Simulation summary

Task: estimate the PW91 result for monoclinic Al₂GaN₄Sc (space group Pm, No. 6).
Answer: electron effective mass 0.31 m_e

Q: What does PBEsol give for rhombohedral Ga₃InP₄ (space group R3m, No. 160) (-1.5% biaxial strain in the (0001) plane) (remark: doubtful)?
A: The electron effective mass is 0.37 m_e.